Simulation summary

| Compound | Symmetry | System | Method | Remark | Result |
|---|---|---|---|---|---|
| In<sub>2</sub>SnP | P6<sub>3</sub>/mmc, hexagonal | - | MACE-MPA-0 (machine-learned potential) | - | Hill shear modulus 14.89 GPa; VRH Young's modulus 40.37 GPa; second-order elastic constant C<sub>11</sub> 65.30 GPa; second-order elastic constant C<sub>12</sub> 39.37 GPa; second-order elastic constant C<sub>13</sub> 35.63 GPa; second-order elastic constant C<sub>33</sub> 67.22 GPa |
| RePd<sub>12</sub> | Im-3, cubic | - | GFN1-xTB (tight binding) | - | Hill shear modulus 37.48 GPa; VRH Young's modulus 102.7 GPa; second-order elastic constant C<sub>11</sub> 180.9 GPa; second-order elastic constant C<sub>12</sub> 108.0 GPa; second-order elastic constant C<sub>44</sub> 38.19 GPa; Poisson's ratio (Hill) 0.371 |
| BaPbHf<sub>2</sub>O<sub>6</sub> | Pmm2, orthorhombic | - | SevenNet-l3i5 (machine-learned potential) | - | Hill shear modulus 76.25 GPa; VRH Young's modulus 194.3 GPa; Poisson's ratio (Hill) 0.274; polycrystalline longitudinal elastic wave velocity v<sub>l</sub> 5.221 km s⁻¹; speed of sound (shear waves, polycrystal) 2.912 km s⁻¹; Debye temperature derived from elastic moduli 393.8 K |
| ZnHg<sub>4</sub>S<sub>5</sub> | P3m1, trigonal | - | PET-OMAD-S (machine-learned potential) | - | Hill shear modulus 15.46 GPa; VRH Young's modulus 42.68 GPa; second-order elastic constant C<sub>11</sub> 75.76 GPa; second-order elastic constant C<sub>12</sub> 49.34 GPa; second-order elastic constant C<sub>13</sub> 45.20 GPa; second-order elastic constant C<sub>33</sub> 108.7 GPa |
| dipotassium hexafluorozirconate | No. 189 | in the K₂UF₆ lattice | r²SCAN | - | Hill shear modulus 19.01 GPa; VRH Young's modulus 47.67 GPa; second-order elastic constant C<sub>11</sub> 64.10 GPa; second-order elastic constant C<sub>12</sub> 27.93 GPa; second-order elastic constant C<sub>13</sub> 4.88 GPa |
| Ta<sub>4</sub>Ga<sub>3</sub>Al | Pmm2, orthorhombic | - | PET-OMat-S (machine-learned potential) | - | Hill shear modulus 61.56 GPa; VRH Young's modulus 163.4 GPa; Poisson's ratio (Hill) 0.327; polycrystalline longitudinal elastic wave velocity v<sub>l</sub> 4.469 km s⁻¹; speed of sound (shear waves, polycrystal) 2.264 km s⁻¹; Debye temperature derived from elastic moduli 296.2 K |
| Mg<sub>4</sub>GeTeSe<sub>4</sub> | I4/m, tetragonal | - | PET-OMat-S (machine-learned potential) | - | Hill shear modulus 35.69 GPa; VRH Young's modulus 87.64 GPa; second-order elastic constant C<sub>11</sub> 109.7 GPa; second-order elastic constant C<sub>12</sub> 32.48 GPa; second-order elastic constant C<sub>13</sub> 25.17 GPa; second-order elastic constant C<sub>33</sub> 99.19 GPa |
| FeNi<sub>2</sub>Ag | P4/mmm, tetragonal | - | SevenNet-0 (machine-learned potential) | doubtful: it relaxed to a cell whose proportions differ from the given one's by over 8% | Hill shear modulus 44.96 GPa; VRH Young's modulus 116.7 GPa; second-order elastic constant C<sub>11</sub> 137.5 GPa; second-order elastic constant C<sub>12</sub> 88.14 GPa; second-order elastic constant C<sub>13</sub> 70.97 GPa; second-order elastic constant C<sub>33</sub> 131.9 GPa |